Within SevenNet-l3i5 (machine-learned potential), W₂RhCo [P4/mmm, no. 123] is found to have a V/N of 13.9 A^3/atom.